Calculated properties

With r2SCAN with HSE06 band edges, we obtain for CuAl/CdSe(10-10) (remark: this method failed its lab check) an n-type Schottky barrier of -0.24 eV and a p-type Schottky barrier of 1.66 eV.
Calculations on Pd3Pb on SiGe(110) with r2SCAN with HSE06 band edges (remark: this method failed its lab check) yield an n-type Schottky barrier of 0.75 eV and a p-type Schottky barrier of 0.28 eV.
Calculations on Pt2Si/N-terminated diamond(001) with r2SCAN with HSE06 band edges (remark: this method failed its lab check) yield an n-type Schottky barrier of 3.27 eV and a p-type Schottky barrier of 2.03 eV.
Calculations on RhGa/AlN(0001) with r2SCAN with HSE06 band edges (remark: this method failed its lab check) yield an n-type Schottky barrier of 1.95 eV and a p-type Schottky barrier of 3.66 eV.
With r2SCAN with HSE06 band edges, we obtain for ScAu/InAlP2(110) (remark: this method failed its lab check) an n-type Schottky barrier of 0.98 eV and a p-type Schottky barrier of 1.25 eV.
Calculations on Nb3Au2/AlAs(110) with r2SCAN with HSE06 band edges (remark: this method failed its lab check) yield an n-type Schottky barrier of 1.00 eV and a p-type Schottky barrier of 0.99 eV.
With r2SCAN+rVV10 with HSE06 band edges, we obtain for C2/c Ta6S(001) on Pnma Ca2SiO4(100) (remark: this method failed a lab check: a barrier's change between two metals on one substrate) an n-type Schottky barrier of 1.20 eV and a p-type Schottky barrier of 4.73 eV.
With r2SCAN with HSE06 band edges, we obtain for MgAu/6H-SiC(000-1) (remark: this method failed its lab check) an n-type Schottky barrier of 2.20 eV and a p-type Schottky barrier of 0.71 eV.